Calculated properties

Within HSE06, KSrMnCl6 (space group C2/c, #15) is found to have a computed least direct gap of 1.83 eV.
Within r²SCAN, Sc3Cu3Ge2Si (space group P-62m) is found to have a resistivity times mean free path along worst axis of 79.1 ×10⁻¹⁶ Ω m².
Within r²SCAN with spin–orbit coupling, Sr2PI (space group R-3m, #166) is found to have a valence spin splitting of 0.00 meV, a valence spin splitting coefficient α of 0.00 eV Å, a conduction spin splitting of 0.00 meV and a conduction spin splitting coefficient α of 0.00 eV Å.
Within r²SCAN, Y3RhSn3 (space group C2/m, #12) (remark: metallic, and in good metals electrons carry most of the heat) is found to have a bulk over shear modulus of 2.10, a longitudinal sound speed of 4.42 km/s, a transverse sound speed of 2.39 km/s, a mean sound speed of 2.66 km/s, a Debye temperature of 271 K and a minimum lattice thermal conductivity of 0.60 W/(m K).
SrAgZnAl2 (space group Imm2, #44) was studied in r²SCAN, where its mean Bader charge (Sr) equals 1.36 e, its mean Bader charge (Ag) equals -0.98 e, its mean Bader charge (Zn) equals -0.85 e and its mean Bader charge (Al) equals 0.23 e.
The Mössbauer hyperfine parameters of 99Ru in Sr2Ag3RuO6 (space group C2/m, #12) was studied in r²SCAN, where its isomer shift against Ru metal (Ru) equals 0.01 mm/s, its quadrupole coupling (Ru) equals 0.28 mm/s, its field gradient Vzz (Ru) equals 3.68 ×10²¹ V/m² and its field gradient's asymmetry (Ru) equals 0.00.
Within r²SCAN+rVV10, dilithium naphthalenedicarboxylate (C12H6Li2O4) (space group P2_1/c, #14) is found to have an energy above hull of 140 meV/atom, a cohesive energy of 5.61 eV/atom and a density of 1.69 g/cm³.
Within r²SCAN, SrCa2Ti2O7 (space group I4/mmm) is found to have a mean Bader basin volume (Sr) of 15.4 Å³, a mean Bader basin volume (Ca) of 12.1 Å³, a mean Bader basin volume (Ti) of 6.5 Å³ and a mean Bader basin volume (O) of 13.4 Å³.
Ti2CoGe2 (space group C2/m, #12) was studied in r²SCAN, where its shear modulus equals 70.4 GPa, its Young's modulus equals 184 GPa, its Poisson ratio equals 0.30, its density equals 6.79 g/cm³, its hydrostatic bulk modulus equals 156 GPa and its universal anisotropy index equals 0.19.
Nb5Se4 (space group I4/m) was studied in r²SCAN, where its bulk modulus equals 122 GPa.
Within r²SCAN, ordered Zr1.5Ti0.5Rh (space group P4mm, #99) is found to have a reflectance (450 nm) of 55 %, a reflectance (550 nm) of 59 %, a reflectance (633 nm) of 61 % and a reflectance (650 nm) of 61 %.
Within r²SCAN, SrScSi4N7 (space group P63mc) is found to have a field gradient Vzz (Sr) of -0.082 ×10²¹ V/m², a field gradient's asymmetry (Sr) of 0.00, a quadrupole coupling size (Sr) of 0.605 MHz, a highest NQR line (Sr) of 0.101 MHz, a field gradient Vzz (Sc) of -0.22 ×10²¹ V/m² and a field gradient's asymmetry (Sc) of 0.00.
Ti2NbMo (space group Cmcm, #63) was studied in r²SCAN, where its interband ε2 (0.5 eV) equals 103, its interband ε2 (0.75 eV) equals 60, its interband ε2 (1 eV) equals 49, its interband ε2 (1.25 eV) equals 44, its interband ε2 (1.5 eV) equals 31 and its interband ε2 (2 eV) equals 20.
ScZr4In (space group Cmmm) was studied in r²SCAN, where its elastic constant (C44) equals 57.1 GPa, its elastic constant (C55) equals 67.3 GPa and its elastic constant (C66) equals 50.6 GPa.
Ca2Ir2Ge2B (space group C2/m, #12) was studied in r²SCAN, where its mean interband ε2 from 800 to 2500 nm equals 20.
ScRhAgAu (space group Pmmm) was studied in r²SCAN, where its electrons per atom (filled shells, Sc 3d) equals 1.8, its band centre from the Fermi level (filled shells, Sc 3d) equals -3.09 eV, its electrons per atom (filled shells, Rh 4d) equals 8.6, its band centre from the Fermi level (filled shells, Rh 4d) equals -2.34 eV, its electrons per atom (filled shells, Ag 4d) equals 9.8 and its band centre from the Fermi level (filled shells, Ag 4d) equals -5.50 eV.
When CuGaSe2 (I-42d) is measured, the refractive index is 2.74 (single crystal, at 2480 nm), the electronic permittivity is 7.3 (298 K, from refractive index squared) and the size of the birefringence is 0.007 (ne > no). Within r²SCAN shifted to the HSE06 gap, chalcopyrite CuGaSe2 (space group I-42d) is found to have a refractive index at long wavelengths of 2.86, an electronic permittivity of 8.16, a refractive index at 589 nm of 3.18, a birefringence at long wavelengths of 0.010, a birefringence at 589 nm of 0.062 and an onset of direct absorption at 1 per μm of 1.44 eV.
Within r²SCAN, Sr2Pt4AuSi3 (space group P-4m2, #115) is found to have a states at the Fermi level per eV per atom of its element (Sr 4d) of 0.38, a states at the Fermi level per eV per atom of its element (Pt 5d) of 0.32, a states at the Fermi level per eV per atom of its element (Au 5d) of 0.14 and a states at the Fermi level per eV per atom of its element (Si 3p) of 0.53.
Na2CoAuH6 (space group P-3m1) was studied in r²SCAN, where its formation energy equals -0.16 eV/atom.
inverse Heusler Mn2NiGa (space group F-43m, #216) was studied in r²SCAN, where its absorption of a small sphere in water (400 to 700 nm) equals 12 μm²/μm³ and its absorption of a small sphere in water (700 to 1350 nm) equals 7.1 μm²/μm³.
Co2CrGe (space group P4/mmm, #123) was studied in r²SCAN, where its nearest neighbours (Co–Cr) equals 2.47 Å and its nearest neighbours (Co–Ge) equals 2.47 Å.
Na2Y3AgSe6 (space group C2/m, #12) was studied in r²SCAN with spin–orbit coupling, where its r2SCAN gap with the coupling equals 1.99 eV.
Within r²SCAN, Cu6VWSe8 (space group F-43m, #216) is found to have a volume of 22.2 Å³/atom.
CaPd14Bi (space group P4/mmm, #123) was studied in r²SCAN, where its formation energy equals -0.19 eV/atom.